## Co2Zr2TaN5 (space group Cm)
r2SCAN+rVV10 results
volume: 11.0 Å³/atom

## BaPdSc2O6 (space group Pnma)
r2SCAN results
volume: 13.4 Å³/atom

## Cu2FeAlO5 (space group P2/c)
r2SCAN+U results
volume: 10.3 Å³/atom

## Fe3PdAl4 (space group I4/mmm)
r2SCAN results
volume: 13.0 Å³/atom

## NbWMn6 (space group Cm)
r2SCAN results
volume: 13.5 Å³/atom

## Mo9Si (space group P4/n)
r2SCAN results
volume: 15.3 Å³/atom

## Ag2VO(SO4)2 (space group Cc)
r2SCAN+U+rVV10 results
volume: 12.6 Å³/atom

## V4Pd5Cu (space group P4/m)
r2SCAN results
volume: 14.3 Å³/atom

## Sc2TiSi (space group P42/n)
r2SCAN results
volume: 19.9 Å³/atom

## Y4InN5 (space group P3m1)
r2SCAN results
volume: 14.9 Å³/atom

## Co2FeRuS5 (space group I-4)
r2SCAN+rVV10 results
volume: 15.7 Å³/atom

## CoPSe (space group P213)
r2SCAN results
volume: 14.5 Å³/atom